Calculated properties

With HISS, we obtain for Mg on Ga's site with added H near the interface of Si3N4 on the polar faces of GaN (5.9 Å inside GaN from interface 1, Si₃N₄/GaN on the (0001) Ga face) (remark: one site in one model; not checked against measurements) a passivation reaction energy (negative if exothermic) exchanging atoms with H2 molecules (Fermi level at mid-gap of GaN) of -0.10 eV.
Calculations on N on Si's site with added H near the interface of nitrided SiO2 on Si(001) (located in Si, interface 1 at a distance of 7.6 Å) with r²SCAN (remark: one site in one model; the passivant doesn't stay bonded at the defect; not checked against measurements) yield a passivation reaction energy (negative if exothermic) exchanging atoms with H2 molecules (Fermi level at mid-gap of Si) of -0.62 eV.
Calculations on C on O's site with added H near the interface of amorphous SiO₂ on amorphous InGaZnO₄ (model 2) (depth in a-InGaZnO₄ = 3.4 Å, relative to interface 2) with r²SCAN (remark: one site in one model; includes a wider rearrangement of the stack; an unsure charge correction; its depth differs with its charge; the passivant doesn't stay bonded at the defect; not checked against measurements) yield a passivation reaction energy (negative if exothermic) exchanging atoms with H2 molecules (Fermi level at mid-gap of amorphous InGaZnO4) of -1.28 eV.
Calculations on V_Si + 2 H near the SiO₂/Si₀.₇₅Ge₀.₂₅(001) interface, Si₀.₇₅Ge₀.₂₅ strained to the Si lattice (at a depth of 0.9 Å in the Si₀.₇₅Ge₀.₂₅ from interface 1) with HISS (remark: one site in one model; the defect moves or rebonds away from this site; includes a wider rearrangement of the stack; not checked against measurements) yield a passivation reaction energy (negative if exothermic) exchanging atoms with H2 molecules (Fermi level at mid-gap of Si0.75Ge0.25) of -1.60 eV.
With HISS, we obtain for O-site N with added H close to the a-Al₂O₃/a-In₃GaZn₂O₈ interface (depth in a-In₃GaZn₂O₈ = 6.9 Å, relative to interface 1) (remark: one site in one model; includes a wider rearrangement of the stack; an unsure charge correction; its depth differs with its charge; not checked against measurements) a passivation reaction energy (negative if exothermic) exchanging atoms with H2 molecules (Fermi level at mid-gap of amorphous In3GaZn2O8) of -2.31 eV.
Calculations on an O vacancy with added H near the interface of HfO₂/SiO₂ on Si(001) (model 2) (0.0 Å deep in Si, interface 1, top SiO₂/Si(001) interface) with HISS (remark: one site in one model; not checked against measurements) yield a passivation reaction energy (negative if exothermic) exchanging atoms with H2 molecules (Fermi level at mid-gap of Si) of 0.45 eV.
Calculations on a Ga vacancy with added 2 H near the interface of pseudomorphic Al0.25Ga0.75N on GaN(0001) (4.2 Å into the Al0.25Ga0.75N from interface 1, the Ga face, (0001), of GaN against Al0.25Ga0.75N) with r²SCAN (remark: one site in one model; not checked against measurements) yield a passivation reaction energy (negative if exothermic) exchanging atoms with H2 molecules (Fermi level at mid-gap of GaN) of -4.88 eV.
With HSE, we obtain for a Si vacancy with added 3 H near the interface of pseudomorphic Si0.75Ge0.25 on Si(001) (at a depth of 3.4 Å in the Si₀.₇₅Ge₀.₂₅ from interface 1) (remark: one site in one model; not checked against measurements) a passivation reaction energy (negative if exothermic) exchanging atoms with H2 molecules (Fermi level at mid-gap of Si0.75Ge0.25) of -1.84 eV.
Calculations on V_O + H near the interface of a-ZrO₂ on a-Al₂O₃ (depth in a-ZrO₂ = 5.4 Å, relative to interface 1) with r²SCAN (remark: one site in one model; a lower structure may be missing; the passivant doesn't stay bonded at the defect; includes a wider rearrangement of the stack; not checked against measurements) yield a passivation reaction energy (negative if exothermic) exchanging atoms with H2 molecules (Fermi level at mid-gap of amorphous ZrO2) of -0.31 eV.
With r²SCAN, we obtain for the V_O + 2H defect close to the HfO₂/Si(001) interface (depth 6.5 Å into a-HfO₂ above interface 1, the upper Si(001) face) (remark: one site in one model; a lower structure may be missing; not checked against measurements) a passivation reaction energy (negative if exothermic) exchanging atoms with H2 molecules (Fermi level at mid-gap of Si) of -0.89 eV.
With HSE, we obtain for an O vacancy with added H near the interface of SiO2 on relaxed Si0.5Ge0.5(001) (0.0 Å into the amorphous SiO2 from interface 1) (remark: one site in one model; not checked against measurements) a passivation reaction energy (negative if exothermic) exchanging atoms with H2 molecules (Fermi level at mid-gap of Si0.5Ge0.5) of 0.96 eV.
With HISS, we obtain for N on O's site with added H near the interface of amorphous Al2O3 on β-Ga2O3(-201) (interface 1, 1.1 Å deep in β-Ga₂O₃) (remark: one site in one model; not checked against measurements) a passivation reaction energy (negative if exothermic) exchanging atoms with H2 molecules (Fermi level at mid-gap of β-Ga2O3) of -1.98 eV.
Calculations on oxygen vacancy with 2 incorporated hydrogen atoms near the interface of amorphous Hf₀.₅Zr₀.₅O₂ on amorphous SiO₂ (depth in a-Hf₀.₅Zr₀.₅O₂ = 1.2 Å, relative to interface 1) with HSE (remark: one site in one model; a nearby site is lower; a lower state of another sort isn't counted; a lower structure may be missing; not checked against measurements) yield a passivation reaction energy (negative if exothermic) exchanging atoms with H2 molecules (Fermi level at mid-gap of amorphous Hf0.5Zr0.5O2) of -0.35 eV.
Calculations on V_O + H near the interface of a-La₂O₃ on a-SiO₂ (depth in a-La₂O₃ = 3.1 Å, relative to interface 1) with r²SCAN (remark: one site in one model; a lower structure may be missing; the passivant doesn't stay bonded at the defect; includes a wider rearrangement of the stack; not checked against measurements) yield a passivation reaction energy (negative if exothermic) exchanging atoms with H2 molecules (Fermi level at mid-gap of amorphous La2O3) of -0.81 eV.
With HISS, we obtain for a Ge vacancy with added H near the interface of pseudomorphic Si0.5Ge0.5 on Si(001) (at a depth of 3.5 Å in the Si₀.₅Ge₀.₅ from interface 1) (remark: one site in one model; not checked against measurements) a passivation reaction energy (negative if exothermic) exchanging atoms with H2 molecules (Fermi level at mid-gap of Si0.5Ge0.5) of -0.85 eV.
Calculations on an N dangling bond (backed by two Si) with added H near the interface of SiO2 on Si3N4 (model 2) (depth in a-Si₃N₄ = 5.1 Å, relative to interface 1) with r²SCAN (remark: one site in one model; a lower structure may be missing; not checked against measurements) yield a passivation reaction energy (negative if exothermic) exchanging atoms with H2 molecules (Fermi level at mid-gap of amorphous Si3N4) of -1.26 eV.